Simulation summary

Compound  Space group  System  Theory  Result
HgNiMn$_{2}$O$_{6}$  #148  u: 7.8, double counting: following, bands: r2scan, kelvin: 600, wavelength: 633  r2SCAN+DMFT at 600 K with U = 7.8 eV and no U on the anions, paramagnetic, at long wavelengths  long-wavelength refractive index from DMFT 2.71
Ba$_{3}$Th$_{3}$Cu$_{6}$Sb$_{8}$  #146  temperature: 300, bands: hse06, carriers: holes, doping: 19  r2SCAN's bands fitted to HSE06's (with spin-orbit coupling)  HSE06+SOC band gap of the bands used 0.54 eV
AlSbO4  P21/c  -  r2SCAN  bulk modulus 215 GPa
Ba$_{6}$NiIn$_{2}$  #14  -  r2SCAN  bulk modulus 13 GPa
ruthenium diiodide (RuI$_{2}$)  #164  -  HSE06, on the structure from r2SCAN+rVV10  electronic contribution to the relative permittivity at the HSE06 level 7.27
LBGO (LaGeBO$_{5}$)  #144  -  r2SCAN  calculated band gap E$_{g}$ 4.87 eV
PrW2Si2C  P4/mmm  -  r2SCAN  formation energy from the elements -0.39 eV per atom
Ga$_{2}$AlP$_{3}$  #156  -  a model fitted to full electron-phonon transport (PBEsol, on bands fitted to HSE06's, with spin-orbit coupling)  optimal orientation-averaged p-type S²σ from a model fitted to full e-ph matrix elements 26 μW/(cm K²)
SiSeS  #154  -  r2SCAN  formation energy from the elements -0.61 eV per atom
(101) Ti$_{2}$ReSi surface  #40  -  PBEsol  surface energy σ 2.30 J m-2
(001) Ba$_{2}$AgO$_{4}$ surface  #139  -  r2SCAN  work function φ 3.47 eV
W7N  I4/m  (123) surface  r2SCAN  surface energy σ 2.98 J m-2
MnFe$_{2}$GeO$_{6}$  #146  -  r2SCAN+U  net magnetic moment μ 0.50 μB/atom
chalcopyrite-type LiPN$_{2}$  -  -  HSE06  net magnetic moment μ 0.00 μB/atom
ZnIn$_{2}$GeN$_{4}$  #121  -  r2SCAN+rVV10  bulk modulus 162 GPa
(110) CoOs$_{2}$P$_{6}$ surface  #2  no spin  r2SCAN  surface energy σ 1.91 J m-2